First-principles data

When monoclinic Ag3ScAs2O8 (space group #12) is calculated with DFT (r2SCAN), the elastic constant C46 is 13.1 GPa.
We ran DFT (r2SCAN) on BiPtF7 (space group P21/c) and found that its elastic constant C44 is 43.0 GPa, its elastic constant C55 is 40.6 GPa, its elastic constant C66 is 27.8 GPa, its elastic constant C15 is 18.6 GPa, its elastic constant C25 is -13.4 GPa and its elastic constant C35 is -1.6 GPa.